DFT results

| compound | symmetry | case | theory | result | measured |
|---|---|---|---|---|---|
| Au2AgCu | No. 65 | - | HSE06 | density of states within about 0.2 eV of the Fermi energy 0.244 states/eV per atom; average vF 12.91 10⁵ m/s | - |
| Cs2HfSe3 | Cmcm | - | DD-r2SCANH | calculated smallest valence-to-conduction band gap at the same k-point 3.336 eV | - |
| FeCuAl | No. 129 | - | HSE06 | net spin moment 0.88 Bohr magnetons per atom | - |
| Cd2Sn2AsP3 | C2 | - | LDA | lowest optical phonon frequency at Γ (imaginary shown as negative) 54.30 cm-1 | - |
| InF | No. 129 | - | HSE12s | calculated electronic band gap 1.56 eV | - |
| Ba2Cu3Al | No. 8 | - | TM | density of states within about 0.2 eV of the Fermi energy 0.696 states/eV per atom | - |
| CsK3NaH5 | No. 8 | - | PBEsol | me* 0.60 m_e | - |
| 2H-Ag | - | shear strain of +0.75% between the [11-20] and [0001] directions | PET-OMAD-S (machine-learned potential) | lowest optical phonon frequency at Γ (imaginary shown as negative) 74.03 cm-1 | - |
| Cs2Cd2BrCl5 | No. 8 | in the unit cell of Cs2Pb2BrCl5 | HSE06 | calculated electronic band gap 3.75 eV | - |
| SrEuIr4Ge4 | No. 65 | - | HSE06 | calculated electronic band gap 0.00 eV | - |
| C54 TiGe2 | Fddd | +1% biaxial strain in the (001) plane | PBEsol+DMFT | calculated electronic band gap 0.00 eV | unstrained TiGe2 (Fddd): band gap 0 eV (metallic, no gap) |
| Mg2Cd3S4Se | No. 44 | (001) plane strained biaxially by +1.5% | PBEsol | total energy per atom referenced to zero strain 1.527 meV per atom; mean in-plane normal stress in the tension-positive convention 0.658 GPa | - |